Calculated properties

Si2H6(a) → SiH3SiH2(a) + H(a) on the Mo(321) surface with a preadsorbed iodine density of 6.3 atoms/nm², 1.11 nm² cell by harmonic transition-state theory on optB88-vdW//rev-vdW-DF2 (remark: the same calculation in rev-vdW-DF2 missed its lab check on clean surfaces' barriers; the layer rearranges into a higher form than its reference, and a lower one may exist; an adsorbate has partly split; an adsorbed state may be short-lived; it may split as it lands; the saddle is mainly another motion than the bond's breaking) -> base-10 logarithm of the forward reaction rate constant in s⁻¹ at 200 °C 11.5, base-10 logarithm of the forward reaction rate constant in s⁻¹ at 300 °C 11.8, base-10 logarithm of the forward reaction rate constant in s⁻¹ at 400 °C 12.1
O at the Σ3 (112)[1-10] coherent twin boundary in bcc W, interstitial, 1.36 solute atoms per nm² by LAK + Landauer transport (remark: the same calculation in r2SCAN missed its lab check on pure metals' clean boundaries; the functionals differ widely on the added resistance; may not be converged) -> added area-specific resistance vs. the undoped boundary 0.14 fΩ m², areal resistance 1.25 fΩ m², ⟨R⟩, average electron reflection probability 47.7 %, G/A (Landauer) 0.3822 ×10¹⁵ S/m²
rocksalt MgO with 1 Mg replaced by Be in a supercell of 16 formula units, (001) film clamped to the lattice of VN, space group Cm, pseudocubic axes a ≤ b by r2SCAN+rVV10 (remark: this method missed its lab check; r2SCAN+rVV10 missed a lab check of how strain shifts anatase's soft mode) -> polar soft-mode frequency ω_SM along a 419 cm⁻¹, b-axis soft-mode frequency 419 cm⁻¹, Δε_soft/ε_ion along a 0.15, relative weight of the soft mode in the phonon part of the permittivity (E ∥ b) 0.15, soft-mode share of the c-axis lattice permittivity 0.38
amorphous In-Ga-Zn oxide (In:Ga:Zn = 1:3:6), O atom (bonded to 1 In and 3 Zn; to 1 In and 2 Zn without the defect; 2.55 Å from the defect) at an O vacancy holding one H (charge -1; as H on metal; the missing O was bonded to 1 In, 1 Ga and 2 Zn; nearest metals Zn at 1.5 Å, Ga at 1.7 Å, Zn at 2.0 Å, In at 2.6 Å and Ga at 3.5 Å) by HSE06 on r2SCAN geometries (remark: such values missed their lab check; a learned potential made the glass; metals trap two of the electrons, and in HSE06 such forms are almost never as stable as charge +1) -> electric quadrupole coupling constant C_Q of the O-17 nucleus 4.73 MHz
amorphous Ga-Zn-O with Ga:Zn = 2:1, O atom (bonded to 3 Ga; 3.00 Å from the defect) at interstitial H (charge -1; as a hydroxyl; nearest metals Ga at 2.4 Å, Ga at 2.6 Å, Ga at 2.8 Å, Ga at 2.9 Å and Ga at 3.1 Å) by LAK on r2SCAN geometries (remark: such values missed their lab check; a learned potential made the glass; metals trap two of the electrons) -> electric quadrupole coupling constant C_Q of the O-17 nucleus 5.44 MHz
bare Co(0001) surface, ordered monolayer of the alcohol C18H38O (R-OH → RO* + ½ H2, R = octadecyl) by r2SCAN+rVV10 on rev-vdW-DF2 geometries (remark: not checked against measurements; a small difference, which magnifies errors) -> reaction energy ΔE_r per molecule inserted into the monolayer (from 3.81 to 4.76 molecules/nm², negative if downhill) -2.4 eV, reaction energy ΔE_r per molecule inserted into the monolayer (from 4.76 to 5.44 molecules/nm², negative if downhill) -0.4 eV
quartz-type germanium oxide, Mg-for-Ge substitution (MgGe), net spin 0 μB at charge 0 and 1 μB at charge -1, in a metastable form at charge 0 by hybrid DFT (HSE06) (remark: it has rearranged away from the named sites) -> ΔQ (0/-1) 9.88 amu^½ Å, largest shift in atomic position between the relaxed 0 and -1 charge states 0.97 Å
molybdenum monophosphide (space group P-6m2), interstitial B diffusion, in the fastest direction, along [001] by PBEsol + harmonic transition-state theory on rescaled r2SCAN geometries and vibrations (remark: not checked against measurements; most of the impurity would be trapped at vacancies, so a measured diffusivity would be lower) -> log₁₀[D(100 °C)/(m² s⁻¹)] -17.7, log₁₀[D(400 °C)/(m² s⁻¹)] -12.6, log₁₀[D(800 °C)/(m² s⁻¹)] -10.3, apparent activation energy of the diffusion coefficient at 400 °C 0.84 eV, log10 of the diffusion pre-exponential factor D_0 (m²/s) at 400 °C -6.3
a free-standing (-111) film of 6 cation layers cut from monoclinic (P21/c) HfO2, with 2 H2O taken up on each face, doped with 2 Al for Hf and 1 O vacancy per 44 Å² cell, dopants in the outermost cation layer by r2SCAN+rVV10 (remark: not checked against measurements; includes a lasting rearrangement of the host; sensitive to the arrangement of H) -> dopant-induced shift in the vacuum-level step ΔE_vac (dopant side minus far side) -0.82 eV
monoclinic hafnium dioxide, La–Zr complex (LaHf–ZrHf), charge +1, spin 1, about C1 symmetry, nucleus: O with 1 O at 2.10 Å and 4 Hf at 2.20 to 2.45 Å, 4.9 Å from the atom with the most spin by DD-PBE0 on HSE06 geometries -> ¹⁷O isotropic hyperfine coupling constant -35.8 MHz, anisotropic ¹⁷O hyperfine coupling constant b (A∥ = a + 2b) -35.9 MHz, ¹⁷O quadrupole coupling constant -7.00 MHz, atomic spin population (Voronoi partitioning) 0.441 electrons
short-circuited W(110)/ZrO2(001)/W(110) capacitor with a polar Pca2_1 film, 8 cation planes thick, bcc W strained to fit the film, abrupt single-domain model, polarization counted from cubic fluorite, with 1/2 F added for each outermost cation at its top interface, polarized toward the top interface by PBEsol with a finer k-mesh on r2SCAN+rVV10 geometries (remark: the same calculation in HSE06 missed its lab check) -> Φ_n (P pointing away from the interface) 1.31 eV, electron barrier Φ_e at the interface with positive bound polarization charge 1.49 eV, hole SBH at the interface on the tail side of the polarization vector 2.53 eV, Schottky barrier for holes Φ_Bp (P toward the contact) 2.36 eV
low-cristobalite SiO2 (101) facet terminated by single silanols at 4.9/nm², surface O atom (bonded to Si, and to Cr of the adsorbate; 0.1 Å above the adsorbate-free surface's top heavy atom) beside the adsorbed product of the step O-CrO2Cl* + H2O → O-CrO2(OH)* + HCl (earlier: CrO2Cl2 binds at O-H and loses Cl as HCl), coverage 0.61 per nm² by PBEsol ΔSCF on r2SCAN+rVV10 geometries (remark: its lab check passed, but had no case like this; the product may have lower forms) -> O 1s core ionization energy (relative to the vacuum level of the surface with no adsorbate, calibrated using one experimental peak) 537.63 eV, oxygen 1s core-electron binding energy shift (ΔCEBE) from the same level in the substrate -0.31 eV
Si0.5Ge0.5(100)-(2×1):H (one H bonded to each dimer atom), band of the rock of CH3 bonded to N (mixed with the rock of CH3 bonded to C; the higher in wavenumber of 2 such; 3 modes per cell) at the reacting site after the step Si-H* + Hf(NEtMe)4 → Si-Hf(NEtMe)3* + HNEtMe, 1.2 nm² cell by DFT-PBEsol (remark: not checked against measurements; one random arrangement of the alloy; the product may have lower forms; rough, from few k-points) -> IR intensity per cell summed over both in-plane directions 190 km/mol
CC(O)CHC(O)O adsorbed on the Pt (111) facet by optB88-vdW//rev-vdW-DF2 (remark: the same calculation in rev-vdW-DF2 missed its lab check) -> formation energy w.r.t. CH4(g) + H2O(g) + H2(g) 6.88 eV
H-terminated diamond(111) (one H per surface C atom), band of the rock of CH3 bonded to N (the highest in wavenumber of 4 such; 3 modes per cell) at the reacting site after the step C-H* + Hf(NMe2)4 → C-Hf(NMe2)3* + HNMe2, 0.9 nm² cell by r2SCAN+rVV10 (remark: not checked against measurements; the product may have lower forms) -> surface-normal component of the infrared intensity per cell 9.7 km/mol
a-InGaZnO (In:Ga:Zn = 3:1:1), O atom (bonded to 3 In; 3.07 Å from the defect) at an O vacancy holding one H (charge -1; as H on metal; the missing O was bonded to 2 In and 1 Ga; nearest metals In at 2.0 Å, Ga at 2.2 Å, In at 2.3 Å, In at 3.4 Å and Ga at 3.6 Å) by DFT (r2SCAN) (remark: such values missed their lab check; a learned potential made the glass; metals trap two of the electrons, and in HSE06 such forms are almost never as stable as charge +1) -> electric quadrupole coupling constant C_Q of the O-17 nucleus 4.41 MHz, EFG asymmetry parameter η 0.21
a (100) superlattice of anatase TiO2 and HfO2, 2 and 2 cation planes in turn, stress-free, space group Pmna, the ideal anatase cell's axes by PBEsol on r2SCAN+rVV10 geometries (remark: not checked against measurements; functionals give different space groups) -> a-axis Born effective charge averaged over the Ti atoms 5.58 e, bb component of the Born effective charge tensor averaged over Ti sites 5.91 e, mean titanium Born dynamical charge along c 5.45 e, a-axis Born effective charge averaged over the Hf atoms 6.22 e, bb component of the Born effective charge tensor averaged over Hf sites 5.42 e, mean hafnium Born dynamical charge along c 5.05 e
Mo–O bond cleavage in MoO2(OH)-OMoO2OH (a cluster model of MoO3) by HF2⁻ in aqueous solution, no further explicit waters, etchant at 1 mol/L, a path on which the metal first binds the new group by PBE0-D3(BJ)/SMD//B3LYP-D4 (remark: this method missed its lab check; the change with temperature is unreliable; another path, with a much lower barrier, may be taken instead; the metal has fewer neighbors than in many solids, so may react far more easily than its film; the metal may hold too few waters; with so few waters the barrier may be far off; ωB97M-V's barriers on metals are below measured ones; forms with a further bridge, which can be much lower, were left out) -> log₁₀(k_TST/s⁻¹) per bond (80 °C, [etchant] = 1 M) 9.9
amorphous In-Ga-Zn oxide (In:Ga:Zn = 1:1:2), O atom (bonded to 1 In, 1 Ga and 1 Zn; 3.25 Å from the defect) at interstitial H (charge -1; as a hydroxyl; nearest metals Ga at 2.3 Å, Zn at 2.4 Å, In at 3.0 Å, Ga at 3.1 Å and In at 3.1 Å) by DFT (r2SCAN) (remark: not checked against measurements; a learned potential made the glass; it may ionize in a larger cell; metals trap two of the electrons, and in HSE06 such forms are almost never as stable as charge +1; without the cell's charged background, about 0.2 eV higher per unit of positive charge; with the core hole its sign may differ) -> O 1s BE shift (initial state only) vs. mean O BE of the defect-free film -0.36 eV, defect-induced initial-state shift in the O 1s binding energy of the same atom 0.22 eV
amorphous Si3N4 bearing 4.3 NH2 groups and 4.3 NH groups per square nanometer, N atom (in a molecule with no bond to the surface; bonded to 2 C and Si; one of 2 alike) of intact adsorbed SiMe2(NMe2)2, coverage 0.86 per nm² by HSE06 ΔSCF on r2SCAN+rVV10 geometries (remark: its lab check passed, but had no case like this; one small patch, and a learned potential made the glass; the surface is metastable, as it has a lower form) -> N 1s core ionization energy (relative to the vacuum level of the surface with no adsorbate, calibrated using one experimental peak) 403.08 eV, nitrogen 1s core-electron binding energy shift (ΔCEBE) from the same level in the substrate 2.01 eV
reaction AlH3(N(CH3)3)* → AlH2(N(CH3)3)* + H* on Ir(111) precovered with 3.1 acac per nm², 1.61 nm² cell, acac: acetylacetonate by harmonic transition-state theory on r2SCAN+rVV10//rev-vdW-DF2 (remark: the same calculation in rev-vdW-DF2 missed its lab check on clean surfaces' barriers; the layer has a lower arrangement that the search missed; the layer rearranges into a higher form than its reference, and a lower one may exist; the search may have missed a lower arrangement of the layer; any barrier to entering the layer is left out; may be too fast, as any rise to the separated fragments isn't counted) -> log₁₀ of the reaction probability per gas-surface collision at 300 °C, without blocking by the layer 0.0
TiN(111) with a complete O monolayer at the would-be N positions and 1/3 ML of H bound to O, F atom (bonded to C; one of 2 alike) of intact adsorbed CF2, coverage 1.08 per nm² by r2SCAN+rVV10 (remark: an idealized termination; at best metastable, as a reacted form is lower) -> bonded F–C distance 1.37 Å, z − z(top heavy atom of the adsorbate-free surface) 1.8 Å
wurtzite ZnO (space group P63mc), Cu on Zn's site next to Li on Zn's site, charge 0, spin 1, about Cs symmetry, nucleus: Li with 4 O at 1.93 to 2.17 Å, part of the defect, 3.19 Å from the atom with the most spin by hybrid DFT (HSE06) -> smallest-magnitude principal component of the ⁷Li HFC tensor -0.78 MHz, intermediate-magnitude principal value of the ⁷Li hyperfine tensor -1.24 MHz, ⁷Li principal hyperfine coupling constant of largest magnitude 1.65 MHz
molybdenum mononitride (space group Pnma), S interstitial (S_i), most stable site, S taken from H2S with release of H2 by r2SCAN+rVV10 on rescaled r2SCAN geometries (remark: not checked against measurements; the defect's cell may have distorted, which slightly raises its energy; the small cell strains the interstitial, raising its energy) -> solution energy without ZPE correction 4.18 eV, dissolution energy with r2SCAN zero-point correction 4.13 eV